Crystal, Space group, Method, Remark, Result
half-Heusler MgPtSn, -, HSE, -, density of states within about 0.2 eV of the Fermi energy 0.366 states/eV per atom; average band velocity magnitude at E_F 11.37 10⁵ m/s; VRH shear modulus G 34.52 GPa; VRH Young's modulus 93.03 GPa; c11 145.9 GPa; c12 79.39 GPa
Nb4W2CoAl, "R-3m, #166", HSE, -, density of states within about 0.2 eV of the Fermi energy 0.302 states/eV per atom; spin polarization near the Fermi level 7.23 %; maximum site-projected spin moment 1.976 μ_B
Fe3IrSi4, "R3, #146", GGA-PBEsol, -, density of states within about 0.2 eV of the Fermi energy 0.709 states/eV per atom; spin polarization near the Fermi level 32.79 %; maximum site-projected spin moment 0.408 μ_B
Ru2NiGe2, "I4mm, #107", GGA-PBEsol, "doubtful: the average over energy may be far from the value at the Fermi level itself, and can even change the other way", density of states within about 0.2 eV of the Fermi energy 0.912 states/eV per atom